DFT results

crystal; space group; theory; remark; result
In5Au3Ag3Sn; P3m1; AM05; doubtful; DOS near E_F (about ±0.4 eV) 0.420 states/eV per atom
O; P4_2/mnm; ωB97X; -; calculated energy band gap 9.39 eV